Simulation summary

When the reaction BH* → B* + H* (decomposition of an adsorbed fragment; the group's H moves to a surface Si atom that is bonded to its site) bridging neighbouring atoms of two dimers in one row (Si and Si) on otherwise clean Si(001)-2×1 (2.36 nm² cell) is calculated with r2SCAN+rVV10 (remark: its electronic state is in doubt; the surface rearranged as it relaxed), the transition-state interatomic distance of the H–Si bond made in the reaction is 1.62 Å, the R(B-H) in the transition-state geometry, bond broken is 1.64 Å and the lower bound on ν‡ (imaginary mode, absolute value) is 846 1/cm.